DFT results

DFT-r2SCAN predicts that U2CsO4F5 in Cmcm has a m_e*[001] of 11 mₑ and an effective electron mass in the a direction of 12 mₑ.

r2SCAN+rVV10 shifted to the HSE06 gap predicts that K2InCl4F in P4/mmm has a refractive index for 589 nm light polarised normal to the c axis of 1.66 and a c-axis refractive index at 589 nm of 1.59.